Simulation summary

Cr3MoRu2 [R-3m] by WC (remark: doubtful: it includes the strain energy of another functional's geometry) -> energy of mixing from Cr2Ru and Mo2Ru in the Fd-3m structure 27.22 meV/atom